Within r2SCAN, the (10-14) surface plane of Zr2GaC (space group R-3m, #166) (Zr-terminated, with GaC beneath) is found to have a perpendicular relaxation of the outermost zirconium atoms away from the slab's central plane of 0.01 Å.
The (1 0 0) surface plane of La3Cu2Al3 (space group Cmcm, #63) (La3Cu2Al3-terminated, with La3Cu2Al3 beneath) was studied in r2SCAN, where its perpendicular relaxation of the outermost copper atoms away from the slab's central plane equals -0.29 Å.
Within r²SCAN+U, the (1 0 0) surface plane of double perovskite Ba2NiMoO6 (terminated by a half-occupied layer of Ba, with O beneath) is found to have a perpendicular relaxation of the outermost barium atoms away from the slab's central plane of -0.24 Å.
The (0 0 1) surface plane of K6Co2O7 (space group P2_1/c, #14) (O-terminated, with K and CoO beneath) was studied in r²SCAN+U, where its perpendicular relaxation of the outermost oxygen atoms away from the slab's central plane equals -0.05 Å.
The (10-10) surface plane of Ba3NiRu2O9 (space group P6_3/mmc, #194) (terminated by a half-occupied layer of Ba2Ni2, with O beneath) was studied in r²SCAN+U, where its perpendicular relaxation of the outermost barium atoms away from the slab's central plane equals -0.16 Å and its perpendicular relaxation of the outermost nickel atoms away from the slab's central plane equals -0.56 Å.
The (1 0 1) surface plane of sodium bis(oxalato)borate (space group Cmcm, #63) (terminated by 2 O, with 2 O and 2 C beneath) was studied in r2SCAN, where its perpendicular relaxation of the outermost oxygen atoms away from the slab's central plane equals 0.03 Å.
The (1 0 0) surface plane of Mg2InGa2 (space group P4/mbm, #127) (terminated by a half-occupied layer of In, with Ga beneath) was studied in r2SCAN, where its perpendicular relaxation of the outermost indium atoms away from the slab's central plane equals -0.17 Å.
Within r2SCAN, the (100) surface of half-Heusler TbNiSb (space group F-43m) (ending in half a plane of Ni over TbSb) is found to have a perpendicular relaxation of the outermost nickel atoms away from the slab's central plane of -0.49 Å.
The (1 0 0) surface plane of CeHf7O16 (space group P-1, #2) (O-terminated, with O and 2 O beneath) was studied in r2SCAN, where its perpendicular relaxation of the outermost oxygen atoms away from the slab's central plane equals -0.05 Å.
Within r²SCAN+U, the (1 1 -1) surface plane of Na2Mn(SO4)2 (space group C2/c, #15) (terminated by a half-occupied layer of O, with MnO3 beneath) is found to have a perpendicular relaxation of the outermost oxygen atoms away from the slab's central plane of -0.12 Å.
The (11-20) surface plane of YSc2Mg6 (space group P6/mmm, #191) (terminated by Mg (out of 3 Mg), with 2 Mg (out of 3 Mg) and YSc2 beneath) was studied in r2SCAN, where its perpendicular relaxation of the outermost magnesium atoms away from the slab's central plane equals -0.10 Å.
Within r2SCAN, the (1 1 0) surface plane of Mn5Si2 (space group P4_12_12, #92) (Mn8Si2-terminated, with Mn beneath) is found to have a perpendicular relaxation of the outermost silicon atoms away from the slab's central plane of 0.06 Å.